{"formula": "GeO2", "sg": "Pna21", "xc": "HSE", "heat of formation [eV/atom]": -1.68, "measured": "GeO2 (phase not stated): formation enthalpy -535 kJ/mol"}
{"formula": "Sn4Ge2S3Te3", "sg": "Pm", "case": "neutral Sn-on-Te antisite (next to 6 Sn), 24-atom cell", "xc": "BLYP", "theoretical widest band gap in the vicinity of the Fermi level [eV]": 0.211, "theoretical gap between the highest occupied and lowest unoccupied levels [eV]": 0.000}
{"formula": "Y8FeGa2", "sg": "C2/m", "case": "(110) surface, 9.5 Å film", "xc": "r²SCAN", "work function φ [eV]": 3.12}
{"formula": "V3Zn2N", "sg": "P4132", "case": "neutral Zn-on-V antisite, 24-atom cell, from the pure elements", "xc": "HSE", "remark": "doubtful: it includes the strain energy of another functional's geometry", "formation enthalpy [eV]": 2.55}
{"formula": "ScSiSe3", "sg": "R-3", "case": "ultrathin sheet, 1-layer-thick film", "xc": "r2SCAN+D3(BJ)", "mean nearest-neighbour (NN) spacing [Å]": 2.367, "thickness d from the bottommost to the topmost atom [Å]": 3.435, "unit-cell parameter a [Å]": 6.485}
{"formula": "NiCdCs2F6", "sg": "Fm-3m", "xc": "PBEsol+U+SOC", "remark": "not the ground state", "maximum atom-resolved spin moment [μB]": 1.857, "maximum on-site orbital magnetic moment (absolute value) [μB]": 0.204}
{"formula": "Sn2HfS2Te3Se", "sg": "P1", "xc": "HSE06+D3(BJ)", "remark": "doubtful: it relaxed to a cell whose proportions differ from the given one's by over 8%", "theoretical energy gap [eV]": 0.00}
{"formula": "PbSiC2", "sg": "Amm2", "xc": "r²SCAN", "DOS near E_F (about ±0.4 eV) [states/eV per atom]": 0.214}
{"formula": "Ni2SrGe", "sg": "R-3m", "xc": "GGA-PBEsol", "volume per atom [Å³/atom]": 18.6}
{"formula": "CrB-type ScSi", "xc": "r2SCAN+D3(BJ)-ATM", "DOS near E_F (about ±0.2 eV) [states/eV per atom]": 0.478, "average v_F [10⁵ m/s]": 4.654}
{"formula": "Cu5PtCo2", "sg": "Cmmm", "case": "Zn_Co (next to 2 Co and 10 Cu), 1 of 8 replaced", "xc": "r²SCAN", "remark": "doubtful", "substitution energy E_sub [eV]": -0.86}
{"formula": "BaSb2O6", "sg": "P-31m", "xc": "MACE-MPA-0 (machine-learned potential)", "arithmetic mean of the Voigt and Reuss shear moduli [GPa]": 42.76, "Young's modulus E in the Hill approximation [GPa]": 109.5, "C11 [GPa]": 200.3, "C12 [GPa]": 85.76, "C13 [GPa]": 36.92, "C33 [GPa]": 98.06}
{"formula": "Ca2BaP2", "sg": "P-3m1", "case": "neutral V_Ba, cell size N_atoms = 45", "xc": "HSE", "theoretical widest band gap in the vicinity of the Fermi level [eV]": 1.911, "theoretical gap between the highest occupied and lowest unoccupied levels [eV]": 0.125, "cell spin magnetic moment [μB]": 2, "maximum atom-resolved spin moment [μB]": 0.209}
{"formula": "Y5Ge3O", "sg": "P63/mcm", "case": "Lu_Y (8-fold site), 1 of 20 replaced", "xc": "PET-OMAD-S (machine-learned potential)", "substitution energy E_sub [eV]": 0.13}
{"formula": "Sn4Ir", "case": "(100)-cut slab, ~13 Å thick", "xc": "optB86b-vdW", "work function φ [eV]": 4.34}
{"formula": "In5SbP2S3", "sg": "Pmm2", "xc": "HSE", "heat of formation [eV/atom]": -0.41}
{"formula": "GaAlAsSb", "sg": "P1", "case": "neutral As vacancy (site 2 of 3), 36-atom cell, from the pure elements", "xc": "GGA-PBEsol", "formation enthalpy [eV]": 3.37}
{"formula": "Sn2FeZr6", "sg": "P-62m", "xc": "PET-OMat-S (machine-learned potential)", "heat of formation [eV/atom]": -0.42}
{"formula": "NbZr2Te6", "sg": "C2/m", "case": "ultrathin sheet, 2 layers thick", "xc": "vdW-DF2", "cleaving energy [J/m²]": 0.25}
{"formula": "VMoW2O8", "case": "(010)-cut slab, ~10 Å thick, indexed on the ordered crystal's axes", "xc": "r²SCAN", "remark": "doubtful", "DOS near E_F (about ±0.2 eV) [states/eV per atom]": 0.260, "electron spin polarization in an energy window around E_F [%]": -11.88, "maximum atom-resolved spin moment [μB]": 1.593}
{"formula": "NbSrO3", "sg": "I4/mcm", "case": "neutral V_Sr, supercell size: 40 atoms, reference: pure elements", "xc": "LAK", "remark": "doubtful: it includes the strain energy of another functional's geometry", "formation enthalpy [eV]": 1.60}
{"formula": "ScZnIn2", "case": "(001) film, about 7 Å thick ({0001} on the underlying hexagonal axes), with Hg for the outermost In", "xc": "LDA (VWN)", "theoretical energy gap [eV]": 0.00}
{"formula": "ZrHf2Y4O12", "sg": "P1", "xc": "r²SCAN", "mean separation ⟨d⟩ between hafnium and its 6 closest neighbors [Å]": 2.094}
{"formula": "VO", "sg": "R-3m", "case": "(11-20) surface, 6.6 Å film", "xc": "GGA-PBEsol", "remark": "doubtful", "E_surf [J/m²]": 1.63}